Computed values

At the r2SCAN+rVV10 level, Hg1 S4 Te2 Zn5 (Cm, monoclinic) shows an electron effective mass of 0.15 m_e.

At the GLLB-SC level, Se2 Sr3 Te1 (P-3m1, trigonal) shows an electron effective mass of 0.40 m_e.

According to HSE06, Mg4 O1 Te3 (P-43m, cubic) has an electron effective mass of 0.19 m_e.

At the r2SCAN level, Ca6S5 (C2/m) (remark: doubtful) shows an electron effective mass of 0.61 m_e.

According to AM05, Cs1 Lu2 O4 Rb1 (P-6m2, hexagonal) has an electron effective mass of 0.50 m_e.

Experiment gives KCl (Fm-3m) an electron mass of 0.922 m_e (polaron mass, low temperature, cyclotron resonance). According to PBEsol, KCl (potassium chloride) has an electron effective mass of 0.44 m_e.

At the HSE06 level, Pt4 S1 Se3 (I-42m, tetragonal) shows an electron effective mass of 0.78 m_e.

According to HLE16, Rb4 S1 Se3 (P3m1, trigonal) has an electron effective mass of 1.03 m_e.

According to r2SCAN, SrCaAg2P2 (P-3m1) (remark: doubtful) has an electron effective mass of 0.98 m_e.

According to LDA, Rb2NaAgTiS4 (C222) has an electron effective mass of 1.19 m_e.

According to r2SCAN+D3(BJ), Pb1 S3 Se1 Zr1 (Cmc21, orthorhombic) has an electron effective mass of 0.62 m_e.

According to PBEsol, RbK2TaSe4 (I-42m) has an electron effective mass of 1.00 m_e.

At the LDA level, Pt1 S4 Se2 Sn1 Zr1 (Cm, monoclinic) shows an electron effective mass of 0.68 m_e.

According to SG4, Cs1 Na1 Nb2 O6 (Pm, monoclinic) (remark: doubtful) has an electron effective mass of 0.50 m_e.

At the HSE06 level, At2 Cs2 K1 Na1 O1 (Immm, orthorhombic) shows an electron effective mass of 0.31 m_e.

According to mBEEF, Br6 Ge1 Tl1 Y1 (P312, trigonal) has an electron effective mass of 2.05 m_e.

At the r2SCAN level, Ba1 Sn1 Sr1 (F-43m, cubic) shows an electron effective mass of 0.96 m_e.

According to rev-vdW-DF2, Ga2 In2 S3 Se2 Te1 (P1, triclinic) has an electron effective mass of 0.16 m_e.

According to PBEsol, Cl6 Ge1 Na2 Pb1 (R3, rhombohedral) (remark: doubtful) has an electron effective mass of 0.82 m_e.

According to PBEsol, CuAu-ordered GaAlN2 has an electron effective mass of 0.25 m_e.

According to r2SCAN, HgZn3SeTeS2 (Pmm2) has an electron effective mass of 0.11 m_e.

According to TM, CaSb2ZrO6 (R3) has an electron effective mass of 0.74 m_e.

According to PBEsol, Ba2 Ca2 Ge1 Se8 Si1 (Pm, monoclinic) has an electron effective mass of 0.60 m_e.

According to HSE06, C6 Si5 Sn1 (Pmm2, orthorhombic) has an electron effective mass of 0.28 m_e.

According to r2SCAN+D4, Mg4 Rb1 Sb3 (P4/mmm, tetragonal) has an electron effective mass of 0.37 m_e.

At the SCAN level, Ge1 Li2 O4 Rb2 (C2/m, monoclinic) shows an electron effective mass of 0.42 m_e.

According to PBEsol, H5 K2 Na3 (C2/m, monoclinic) has an electron effective mass of 0.55 m_e.

At the N12 level, Sr2MnHgO2Se2 (Cm) shows an electron effective mass of 0.21 m_e.

At the EV93 level, Ba1 F4 Ge1 (Amm2, orthorhombic) shows an electron effective mass of 0.68 m_e.

At the HSE06+D3(BJ) level, Cl6 Na2 Th1 (P-31m, trigonal) shows an electron effective mass of 1.47 m_e.

At the r2SCAN level, SrMg4SO4 (C2/m) shows an electron effective mass of 0.34 m_e.

According to r2SCAN, As1 B6 N2 P2 Sb1 (P1, triclinic) has an electron effective mass of 0.44 m_e.